- bare Si0.5Ge0.5(100), with buckled dimers (p(2×2)), recoil ejection of Ge from the surface, kick along the outward normal to the Ge atom, which has 2 Ge-Ge and 1 Ge-Si bonds to the surface and is outermost, 1.22 nm² cell at 0 K, one trajectory after a recoil of 7.518 eV: r²SCAN molecular dynamics restoring force on Ge at 13.26 fs 2.60 eV/Å, restoring force on Ge at 24.39 fs 3.21 eV/Å, restoring force on Ge at 39.78 fs 2.65 eV/Å, restoring force on Ge at 58.18 fs 1.74 eV/Å, restoring force on Ge at 75.94 fs 1.33 eV/Å, restoring force on Ge at 99.55 fs 1.09 eV/Å